{"formula": "FeRuSc10", "sg": "No. 2", "xc": "PBEsol", "enthalpy of formation [eV per atom]": -0.13}
{"formula": "HfS2SnTe2", "sg": "No. 164", "case": "neutral Sn_Hf defect, 24-atom cell", "xc": "LDA", "density of states N(E) averaged over approximately E_F ± 0.4 eV [states/eV per atom]": 0.271}
{"formula": "CuFePd2(100) slab", "sg": "No. 139", "case": "7.8 Å film", "xc": "TASK", "density of states N(E) averaged over approximately E_F ± 0.2 eV [states/eV per atom]": 0.552, "spin polarisation near the Fermi level [%]": -61.47, "maximum site-projected spin moment [μB]": 3.651}
{"formula": "FeTa2S6", "sg": "Cm", "xc": "rVV10", "volume [Å^3/atom]": 18.8}
{"formula": "N5TaY4(110) slab", "sg": "No. 79", "case": "21.1 Å film", "xc": "HSEsol", "density of states N(E) averaged over approximately E_F ± 0.2 eV [states/eV per atom]": 0.278}
{"formula": "Ga2Sc2Zr", "sg": "No. 127", "xc": "LDA", "density of states N(E) averaged over approximately E_F ± 0.2 eV [states/eV per atom]": 1.254}
{"formula": "ScHf2B6", "sg": "P-31m", "xc": "HSE06", "density of states N(E) averaged over approximately E_F ± 0.4 eV [states/eV per atom]": 0.138}
{"formula": "BeMgP4Si2", "sg": "No. 82", "case": "Cd_Mg defect, 1 in 4", "xc": "GW (G₀W₀@r2SCAN)", "calculated maximum gap around the Fermi energy [eV]": 2.024, "calculated energy separation between the highest filled and lowest empty states [eV]": 2.024}
{"formula": "CaHf3Pd12", "sg": "No. 123", "xc": "r2SCAN+SOC", "density of states N(E) averaged over approximately E_F ± 0.4 eV [states/eV per atom]": 0.250}
{"formula": "Al3Cu7(100) slab", "sg": "No. 12", "case": "12.8 Å film", "xc": "TASK", "density of states N(E) averaged over approximately E_F ± 0.2 eV [states/eV per atom]": 0.313}
{"formula": "C4Ti2VW(11-20) slab", "sg": "No. 160", "case": "4.5 Å film", "xc": "HSE06", "remark": "doubtful: it includes the strain energy of another functional's geometry", "surface energy per unit area [J/m^2]": 3.55}
{"formula": "N4NbW2Zr(11-20) slab", "sg": "No. 187", "case": "5.9 Å film", "xc": "vdW-DF-cx", "remark": "doubtful: it includes the strain energy of another functional's geometry", "surface energy per unit area [J/m^2]": 2.50}
{"formula": "Al5Ni3Ru2", "sg": "No. 65", "xc": "r2SCAN+rVV10", "density of states N(E) averaged over approximately E_F ± 0.2 eV [states/eV per atom]": 0.448}
{"formula": "Pt4S3Se5", "case": "Bi substituting for Pt (site 4 of 4) in a sheet, 8.33% Bi", "xc": "HISS", "calculated energy separation between the highest filled and lowest empty states [eV]": 0.845, "total spin moment per cell [μB]": 1, "maximum site-projected spin moment [μB]": 0.182}
{"formula": "Cd3Hg3S5Te", "sg": "No. 8", "case": "neutral Te_S defect (site 3 of 3), 36-atom cell", "xc": "HSE06", "calculated maximum gap around the Fermi energy [eV]": 1.127, "calculated energy separation between the highest filled and lowest empty states [eV]": 1.127}
{"formula": "InS6Sc3", "sg": "No. 146", "case": "Se_S defect (site 2 of 2), 1 in 24", "xc": "HSE06", "substitutional energy [eV]": 0.36}
{"formula": "IrNb3", "sg": "No. 223", "case": "Hf_Ir defect, 1 in 8", "xc": "r²SCAN", "remark": "doubtful", "substitutional energy [eV]": 2.51}
{"formula": "CaIrMg2(110) slab", "sg": "No. 63", "case": "11.7 Å film", "xc": "PBEsol", "surface energy per unit area [J/m^2]": 1.11}
{"formula": "V2Fe3Al", "case": "(101) film, about 11 Å thick ({310} on the underlying cubic axes), with Ni for the outermost Fe", "xc": "r²SCAN", "remark": "doubtful", "WF [eV]": 4.19}
{"formula": "BaGaGeH(11-20) slab", "sg": "No. 156", "case": "10.8 Å film", "xc": "r²SCAN", "calculated energy band gap [eV]": 0.66}
{"formula": "BaCl6InLi", "sg": "No. 149", "case": "neutral H_i defect, 27-atom cell, from the pure elements", "xc": "SCAN+rVV10", "remark": "doubtful: it includes the strain energy of another functional's geometry", "formation enthalpy [eV]": 1.67}
{"formula": "Ge2O12Y5", "sg": "No. 12", "case": "Se_O defect (site 3 of 4), 1 in 24", "xc": "PBEsol", "substitutional energy [eV]": 2.39}
{"formula": "FeNi2", "sg": "No. 189", "xc": "PBEsol+DMFT", "largest persistent d-electron local moment in the paramagnet [μB]": 2.370, "largest equal-time local magnetic moment of any d shell [μB]": 2.657}
{"formula": "Cu2HfPd5(100) slab", "sg": "No. 139", "case": "4.0 Å film", "xc": "HSE06", "WF [eV]": 4.67}